Formula & Symmetry & System & Functional & Result & observed \\
\hline
Ni₂Sc₂Si & Immm & -1.5% (001) biaxial strain & HSE06 & volume 15 Å³/atom & - \\
21R-CSi & - & +1.2% uniaxial strain parallel to [11̄00] & HSE06 & calculated band-gap energy 2.7 eV & unstrained CSi (21R, R3m): band gap 2.86 eV (4.2 K, indirect, exciton gap (exciton binding energy not added)) \\
GaIrRhSc & F4̄3m & using the ScIrCoGa cell parameters & r²SCAN+SOC & N(E) within ~0.2 eV of E_F 0.123 states/eV per atom & - \\
L10 PtV & - & - & PBEsol+D3(BJ)-ATM & wavenumber of the lowest-lying optical phonon at the Brillouin zone centre (negative if imaginary) 185.4 cm-1 & - \\